First-principles data

r2SCAN+rVV10 predicts that a surface Ni atom (bonded to 6 Al and 3 Ni, and to S of the adsorbate; 0.1 Å above the adsorbate-free surface's top heavy atom) beside reacted SF6 (split into F3S (on Ni) and 3 × F (on Al)) on NiAl(110) (clean surface) (θ = 1.08 nm⁻²) (remark: other products may be lower) has a shortest bond length Ni-Al of 2.48 Å, a longest bond length Ni-Al of 2.64 Å, a shortest bond length Ni-Ni of 2.75 Å, a longest bond length Ni-Ni of 2.90 Å and a bond length Ni-S (to the adsorbate) of 1.96 Å.